formula	symmetry	functional	result
ThRhSb	F-43m	HSE06	calculated smallest direct gap 1.66 eV; calculated band gap in the presence of spin-orbit coupling 1.15 eV; mass density 10.22 g cm⁻³; formation energy with respect to competing phases -161 meV atom⁻¹
KBa2Bi3O9	P-3m1, trigonal	r2SCAN	volume per atom 16.0 Å³/atom
Zn3N2	Ia-3, cubic	r2SCAN	largest principal value of the r2SCAN BTE lattice thermal conductivity tensor at 300 K 2.90 W m⁻¹ K⁻¹
Ag2MnGeSe4	I-4, tetragonal	HSE06	calculated smallest direct gap 1.51 eV; calculated band gap in the presence of spin-orbit coupling 1.46 eV